We ran transition-state theory on r²SCAN+rVV10 (no better than guessing on published processes) on the initial uptake of tetrakis(dimethylamido)hafnium after the inhibitor butanoic acid (100 Pa; a layer with a one-molecule gap in each cell wherever it stays) on W(110) (bare) against a-Si3N4 terminated by NH2 at 4.3 per nm² and NH at 4.3 per nm² (precursor pressure at the surface 10 Pa) (remark: this method missed its lab check on sticking probabilities; first steps on ideal surfaces, not a film's selectivity; one patch of a glass that a learned potential made; the slab has a lower form; this approach missed its lab check on selectivity; uptake on Si3N4 is rough; uptake on W(110) is rough) and found that its log10 of the W(110)/Si3N4 uptake rate ratio at 150 °C is 24.4, its log10 of the W(110)/Si3N4 uptake rate ratio at 250 °C is 19.9 and its log10 of the W(110)/Si3N4 uptake rate ratio at 350 °C is 16.7.